Simulation summary

formula & case & functional & remark & result \\
\hline
a-HfO2 (6.7 OH/nm²) & reaction O-H* + InMe3 → O-InMe2* + CH4 (InMe3 = trimethylindium) at a full inhibitor layer of butanethiol (bound by BuSH + OH* → C4H9S* + H2O; 3.3 per nm²), less one molecule per cell,, simulation cell cross-section 1.19 nm² & r2SCAN+rVV10 & not checked against measurements; one patch of a glass that a learned potential made & apparent activation energy relative to the separated reactants -0.32 eV; transition-state energy relative to the adsorbed state 0.73 eV; ΔE_TS = E_TS(with inhibitor) − E_TS(without inhibitor), best site on each surface 0.51 eV; reaction energy from the separated reactants to the adsorbed products -1.95 eV; energy of the separated products relative to the separated reactants -1.77 eV \\
Ru(0001) (clean surface) & reaction [C6H17N2Si]* + Ru(acac)2(CO)2 → [C6H17N2Si]Ru(acac)2(CO)* + CO (Ru(acac)2(CO)2 = bis(acetylacetonato)dicarbonylruthenium) at a full inhibitor layer of bis(dimethylamino)dimethylsilane (bound by SiMe2(NMe2)2 → SiC6H17N2* + ½ H2; 1.9 per nm²), simulation cell cross-section 1.57 nm² & r2SCAN+rVV10 & not checked against measurements; from a constrained structure, not a true saddle & apparent activation energy relative to the separated reactants 1.32 eV; transition-state energy relative to the adsorbed state 2.09 eV \\
bare TiN(100) & reaction Ru(tmm)(CO)3 → Ru(tmm)(CO)2* + CO* (Ru(tmm)(CO)3 = tricarbonyl(trimethylenemethane)ruthenium) at a full inhibitor layer of butanoic acid (bound by nPrCOOH → C4H7O2* + ½ H2; 5.6 per nm²), less one molecule per cell,, 1.78 nm² cell & optB88-vdW//r2SCAN+rVV10 & not checked against measurements; a higher saddle may lie on the way; from a constrained structure, not a true saddle & apparent activation energy relative to the separated reactants 2.06 eV; ΔE_TS = E_TS(with inhibitor) − E_TS(without inhibitor), best site on each surface 2.63 eV \\
W(110) (clean surface) & reaction HfCp(NMe2)3 → C11H22HfN3* + H* (by C-H scission; HfCp(NMe2)3 = (cyclopentadienyl)tris(dimethylamido)hafnium) at a full inhibitor layer of butyltrihydroxysilane (bound by Si(nBu)(OH)3 → SiC4H11O3* + ½ H2; 5.4 per nm²), less one molecule per cell,, simulation cell cross-section 1.48 nm² & rev-vdW-DF2//r2SCAN+rVV10 & not checked against measurements; from a constrained structure, not a true saddle; the reference layer relaxed to a lower form & apparent activation energy relative to the separated reactants 5.72 eV; transition-state energy relative to the adsorbed state 6.39 eV; ΔE_TS = E_TS(with inhibitor) − E_TS(without inhibitor), best site on each surface 8.38 eV \\
a-SiO2 (4.1 OH/nm²) & reaction [C6H5O3P]H* + MoO2Cl2 → [C6H5O3P]MoO2Cl* + HCl at a full inhibitor layer of phenylphosphonic acid (bound by PhPO3H2 + OH* → PC6H6O3* + H2O; 3.4 per nm²), less one molecule per cell,, simulation cell cross-section 1.45 nm² & ωB97M-V//r2SCAN+rVV10 & not checked against measurements; one patch of a glass that a learned potential made; the slab has a lower form & apparent activation energy relative to the separated reactants -0.41 eV; transition-state energy relative to the adsorbed state 1.07 eV \\
Cu(111) (clean surface) & reaction [C9H16N2]* + Ru(tmm)(CO)3 → [C9H16N2]Ru(tmm)(CO)2* + CO (Ru(tmm)(CO)3 = tricarbonyl(trimethylenemethane)ruthenium) at a full inhibitor layer of 1,3-diisopropylimidazol-2-ylidene (bound by IiPr → IiPr*; 1.3 per nm²), simulation cell cross-section 1.48 nm² & rev-vdW-DF2//r2SCAN+rVV10 & not checked against measurements; from a constrained structure, not a true saddle & apparent activation energy relative to the separated reactants 3.55 eV; transition-state energy relative to the adsorbed state 3.95 eV \\